First-principles data

r2SCAN+rVV10 run on a free-standing (-111) film of 6 cation layers cut from monoclinic (P21/c) Hf0.5Zr0.5O2, Hf and Zr in alternate planes, bare, doped with 1 Y for Hf and 1 interstitial H per 44 Å² cell, dopants in the second cation layer (remark: not checked against measurements) finished: average bond-vector change from doping in cation layer 1, counting from the doped side = 0.05 Å, average bond-vector change from doping in cation layer 2, counting from the doped side = 0.13 Å, average bond-vector change from doping in cation layer 3, counting from the doped side = 0.08 Å, average bond-vector change from doping in cation layer 4, counting from the doped side = 0.03 Å, average bond-vector change from doping in cation layer 5, counting from the doped side = 0.01 Å, average bond-vector change from doping in cation layer 6, counting from the doped side = 0.00 Å
r2SCAN+rVV10 run on free-standing (001) slab of polar orthorhombic (Pca21) Hf₀.₅Zr₀.₅O₂ with 6 cation layers, polar axis c, Hf and Zr in alternating planes, 1×2 cell, with 2 OH⁻ on the positive face and 2 H⁺ on the negative face, doped with 1 Zn for Hf and 1 O vacancy per 53 Å² cell, dopants in the outermost cation layer at the positive face (remark: not checked against measurements; the doped film is only metastable) finished: mean change on doping in the bond vectors of cation layer 1, counted from the polarization's positive face = 0.42 Å, mean change on doping in the bond vectors of cation layer 2, counted from the polarization's positive face = 0.14 Å, mean change on doping in the bond vectors of cation layer 3, counted from the polarization's positive face = 0.06 Å, mean change on doping in the bond vectors of cation layer 4, counted from the polarization's positive face = 0.02 Å, mean change on doping in the bond vectors of cation layer 5, counted from the polarization's positive face = 0.01 Å, mean change on doping in the bond vectors of cation layer 6, counted from the polarization's positive face = 0.00 Å
r2SCAN+rVV10 run on free-standing (001) slab of polar orthorhombic (Pca21) HfO₂ with 6 cation layers, polarization along c, 1×2 cell, OH⁻-capped positive face and H⁺-capped negative face with 2 of each per cell, 1 Al replacing Hf and 1 F replacing O per 52 Å² cell, dopants at the film center (remark: not checked against measurements) finished: mean change on doping in the bond vectors of cation layer 1, counted from the polarization's positive face = 0.01 Å, mean change on doping in the bond vectors of cation layer 2, counted from the polarization's positive face = 0.02 Å, mean change on doping in the bond vectors of cation layer 3, counted from the polarization's positive face = 0.06 Å, mean change on doping in the bond vectors of cation layer 4, counted from the polarization's positive face = 0.33 Å, mean change on doping in the bond vectors of cation layer 5, counted from the polarization's positive face = 0.55 Å, mean change on doping in the bond vectors of cation layer 6, counted from the polarization's positive face = 0.61 Å
r2SCAN+rVV10 run on freestanding AlN thin film with (10-10) orientation and 6 cation layers derived from the wurtzite structure (P63mc), p(3×2), clean surfaces, 1 Y on Al sites per 92 Å², dopants in the top cation layer (remark: not checked against measurements) finished: average bond-vector change from doping in cation layer 1, counting from the doped side = 0.10 Å, average bond-vector change from doping in cation layer 2, counting from the doped side = 0.02 Å, average bond-vector change from doping in cation layer 3, counting from the doped side = 0.00 Å, average bond-vector change from doping in cation layer 4, counting from the doped side = 0.00 Å, average bond-vector change from doping in cation layer 5, counting from the doped side = 0.00 Å, average bond-vector change from doping in cation layer 6, counting from the doped side = 0.00 Å
r2SCAN+rVV10 run on unsupported 6-cation-layer ZrO₂ (-111) slab cleaved from the monoclinic P21/c phase, 2 H₂O per face per 44 Å² cell, with 2 Y substituting Zr and 1 O vacancy in the same cell, dopants in the first cation layer (remark: not checked against measurements) finished: average bond-vector change from doping in cation layer 1, counting from the doped side = 0.37 Å, average bond-vector change from doping in cation layer 2, counting from the doped side = 0.08 Å, average bond-vector change from doping in cation layer 3, counting from the doped side = 0.03 Å, average bond-vector change from doping in cation layer 4, counting from the doped side = 0.02 Å, average bond-vector change from doping in cation layer 5, counting from the doped side = 0.01 Å, average bond-vector change from doping in cation layer 6, counting from the doped side = 0.00 Å
r2SCAN+rVV10 run on freestanding rutile-type GeO₂ (P42/mnm) nanosheet with (110) faces and a thickness of 6 cation layers, p(2×1), clean surfaces, 1 Si on Ge sites per 36 Å², dopants in the top cation layer (remark: not checked against measurements) finished: average bond-vector change from doping in cation layer 1, counting from the doped side = 0.06 Å, average bond-vector change from doping in cation layer 2, counting from the doped side = 0.01 Å, average bond-vector change from doping in cation layer 3, counting from the doped side = 0.01 Å, average bond-vector change from doping in cation layer 4, counting from the doped side = 0.00 Å, average bond-vector change from doping in cation layer 5, counting from the doped side = 0.00 Å, average bond-vector change from doping in cation layer 6, counting from the doped side = 0.00 Å
r2SCAN+rVV10 run on a free-standing (-111) film of 6 cation layers cut from monoclinic (P21/c) HfO2, bare, doped with 1 Mg for Hf and 1 O vacancy per 44 Å² cell, dopants in the second cation layer (remark: not checked against measurements; includes a move of the O vacancy to the surface) finished: average bond-vector change from doping in cation layer 1, counting from the doped side = 0.81 Å, average bond-vector change from doping in cation layer 2, counting from the doped side = 0.34 Å, average bond-vector change from doping in cation layer 3, counting from the doped side = 0.14 Å, average bond-vector change from doping in cation layer 4, counting from the doped side = 0.06 Å, average bond-vector change from doping in cation layer 5, counting from the doped side = 0.03 Å, average bond-vector change from doping in cation layer 6, counting from the doped side = 0.03 Å
r2SCAN+rVV10 run on a free-standing (-111) film of 6 cation layers cut from monoclinic (P21/c) ZrO2, bare, doped with 2 N for O and 1 O vacancy per 44 Å² cell, dopants in the second cation layer (remark: not checked against measurements; includes a move of the O vacancy to the surface) finished: average bond-vector change from doping in cation layer 1, counting from the doped side = 0.82 Å, average bond-vector change from doping in cation layer 2, counting from the doped side = 0.35 Å, average bond-vector change from doping in cation layer 3, counting from the doped side = 0.15 Å, average bond-vector change from doping in cation layer 4, counting from the doped side = 0.08 Å, average bond-vector change from doping in cation layer 5, counting from the doped side = 0.04 Å, average bond-vector change from doping in cation layer 6, counting from the doped side = 0.03 Å
r2SCAN+rVV10 run on free-standing (101) slab of tetragonal (P42/nmc) ZrO₂ with 6 cation layers, indexed with a = 3.6 Å, b = 3.6 Å, c = 5.2 Å, clean slab, 2 Zr replaced by Lu in the middle layers, with 1 O vacancy, per 45 Å² cell (remark: not checked against measurements; the doped film is only metastable) finished: mean doping-induced bond-vector change in cation layer 1 from the surface, averaged over both faces = 0.13 Å, mean doping-induced bond-vector change in cation layer 2 from the surface, averaged over both faces = 0.15 Å, mean doping-induced bond-vector change in cation layer 3 from the surface, averaged over both faces = 0.36 Å
r2SCAN+rVV10 run on free-standing (100) slab of polar orthorhombic (Pca21) ZrO₂ with 6 cation layers, polar axis c, 1×2 cell, bare, 1 Ta for Zr and 1 N for O per 51 Å² cell, dopants in the outermost cation layer (remark: not checked against measurements) finished: average bond-vector change from doping in cation layer 1, counting from the doped side = 0.12 Å, average bond-vector change from doping in cation layer 2, counting from the doped side = 0.08 Å, average bond-vector change from doping in cation layer 3, counting from the doped side = 0.03 Å, average bond-vector change from doping in cation layer 4, counting from the doped side = 0.02 Å, average bond-vector change from doping in cation layer 5, counting from the doped side = 0.01 Å, average bond-vector change from doping in cation layer 6, counting from the doped side = 0.01 Å
r2SCAN+rVV10 run on a free-standing (001) film of 6 cation layers cut from monoclinic (P21/c) HfO2, 2×1 cell, bare, doped with 2 Lu for Hf and 1 O vacancy per 53 Å² cell, dopants in the middle layers (remark: not checked against measurements) finished: mean doping-induced bond-vector change in cation layer 1 from the surface, averaged over both faces = 0.04 Å, mean doping-induced bond-vector change in cation layer 2 from the surface, averaged over both faces = 0.08 Å, mean doping-induced bond-vector change in cation layer 3 from the surface, averaged over both faces = 0.26 Å